Simulation summary

With r2SCAN, we obtain for Co2IrV2 [P4/mbm, no. 127] a volume per atom of 12.0 Å^3/atom.

Calculations on MoTa3 [P2_1/m, no. 11] with PET-OMAD-S (machine-learned potential) yield a volume per atom of 17.0 Å^3/atom.

Calculations on Sb2OSSe [C2/m] with r2SCAN+D3(BJ) yield a volume per atom of 22.7 Å^3/atom.

Calculations on Ra2TeH2 [I4/mmm] with r2SCAN0 yield a volume per atom of 29.3 Å^3/atom.